Simulation summary

When ordered Ga0.5Al0.5N [P3m1] (+2.25% biaxial strain in the (0001) plane, other dimensions held) is calculated with PET-OMat-S (machine-learned potential), the energy relative to the unstrained cell is 15.54 meV/atom and the mean in-plane stress, positive in tension is 9.430 GPa.
When TiSn2SSe5 [P3m1] (+1.5% uniaxial strain along [11-20]) is calculated with PBE+D3(BJ), the energy relative to the unstrained cell is 1.255 meV/atom and the uniaxial stress, positive in tension is 1.289 GPa.
When ordered In0.5GaAl0.5O3 [R3] (+1% uniaxial strain along [0001]) is calculated with DFT-PBEsol, the energy relative to the unstrained cell is 0.708 meV/atom and the uniaxial stress, positive in tension is 2.537 GPa.
We ran DFT-PBE on tetragonal tungstic oxide [P4/nmm] (+3% uniaxial strain along [110]) and found that its energy relative to the unstrained cell is 18.37 meV/atom and its uniaxial stress, positive in tension is 13.68 GPa.
When cesium thallium trichloride [Fm-3m] (+2% uniaxial strain along [110], other dimensions held) is calculated with PET-OMAD-S (machine-learned potential), the energy relative to the unstrained cell is 1.099 meV/atom and the uniaxial stress, positive in tension is 0.491 GPa.
We ran AM05 on CuAlTe2 [P3m1] (-3% biaxial strain in the (0001) plane, other dimensions held) and found that its energy relative to the unstrained cell is 20.59 meV/atom and its mean in-plane stress, positive in tension is -4.273 GPa.
When ZrNiGe2 [Pmn21] (+1% biaxial strain in the (001) plane) is calculated with PET-OMAD-S (machine-learned potential), the energy relative to the unstrained cell is 2.522 meV/atom and the mean in-plane stress, positive in tension is 2.530 GPa.
We ran DFT-PBE on InGa2Al3N6 [P3m1] (-2.4% biaxial strain in the (10-10) plane) and found that its energy relative to the unstrained cell is 15.55 meV/atom and its mean in-plane stress, positive in tension is -8.926 GPa.
When ordered Si0.25Ge0.75O2 [C2] (+3% uniaxial strain along [100]) is calculated with CHGNet 0.3.0 (machine-learned potential), the energy relative to the unstrained cell is 1.568 meV/atom and the uniaxial stress, positive in tension is 1.159 GPa.
We ran DFT-PBEsol on ordered Hf0.25Ti0.75O2 [Pmmm] (+1.6% uniaxial strain along [010], other dimensions held) and found that its energy relative to the unstrained cell is 3.551 meV/atom and its uniaxial stress, positive in tension is 6.954 GPa.
We ran PET-OMat-S (machine-learned potential) on Cu2Cd3P10 [R3m] (+1% uniaxial strain along [1-100]) and found that its energy relative to the unstrained cell is 0.735 meV/atom and its uniaxial stress, positive in tension is 1.154 GPa.
We ran DFT-PBE on ZnSiN2 [P21/c] (-1.5% biaxial strain in the (001) plane, other dimensions held) and found that its energy relative to the unstrained cell is 6.948 meV/atom and its mean in-plane stress, positive in tension is -6.188 GPa.
When Sc2InAl3Mg3O12 [Cm] (+1.5% biaxial strain in the (001) plane, other dimensions held) is calculated with DFT-r2SCAN, the energy relative to the unstrained cell is 5.704 meV/atom and the mean in-plane stress, positive in tension is 5.832 GPa.
When MnCoPd3Ni3 [P-4m2] (+3% biaxial strain in the (100) plane, other dimensions held) is calculated with PET-OMat-S (machine-learned potential), the energy relative to the unstrained cell is 22.62 meV/atom and the mean in-plane stress, positive in tension is 8.704 GPa.
When a nanosheet of GeBi2Te4 (+1% biaxial strain in its plane) is calculated with DFT-PBE, the energy relative to the unstrained cell is 1.312 meV/atom and the mean in-plane stress, positive in tension is 0.940 N/m.
When FePdNi [Imm2] (-2% uniaxial strain along [010]) is calculated with EAM (force field), the energy relative to the unstrained cell is 0.622 meV/atom and the uniaxial stress, positive in tension is -0.718 GPa.
When ZnCd5Te6 [P31m] (-2% biaxial strain in the (0001) plane) is calculated with Stillinger-Weber (force field), the energy relative to the unstrained cell is 6.992 meV/atom and the mean in-plane stress, positive in tension is -1.724 GPa.
We ran PBE+D3(BJ) on MgZn2O3 [P-3m1] (+1.5% biaxial strain in the (0001) plane) and found that its energy relative to the unstrained cell is 4.305 meV/atom and its mean in-plane stress, positive in tension is 4.695 GPa.
When CoCuSi2 [Pmc21] (+1% biaxial strain in the (001) plane) is calculated with MACE-MPA-0 (machine-learned potential), the energy relative to the unstrained cell is 1.393 meV/atom and the mean in-plane stress, positive in tension is 1.760 GPa.
When HfSnO4 [Cmmm] (+1% biaxial strain in the (001) plane) is calculated with PET-OMat-S (machine-learned potential), the energy relative to the unstrained cell is 2.398 meV/atom and the mean in-plane stress, positive in tension is 2.989 GPa.
We ran PET-OMAD-S (machine-learned potential) on ordered Zr0.5Ti0.5Si [Pmc2_1] (+1% uniaxial strain along [001]) and found that its energy relative to the unstrained cell is 0.798 meV/atom and its uniaxial stress, positive in tension is 1.534 GPa.
When Ti3SiO8 [C2/m] (+2% biaxial strain in the (001) plane, other dimensions held) is calculated with PET-OMat-S+D3(BJ) (machine-learned potential), the energy relative to the unstrained cell is 12.91 meV/atom and the mean in-plane stress, positive in tension is 10.15 GPa.
We ran PET-OMat-S (machine-learned potential) on CoNi3 [R-3m] (-1.5% biaxial strain in the (0001) plane) and found that its energy relative to the unstrained cell is 6.950 meV/atom and its mean in-plane stress, positive in tension is -7.128 GPa.
When In3GaTe4 [P3m1] (+2% biaxial strain in the (0001) plane, other dimensions held) is calculated with DFT (LDA), the energy relative to the unstrained cell is 6.019 meV/atom and the mean in-plane stress, positive in tension is 1.391 GPa.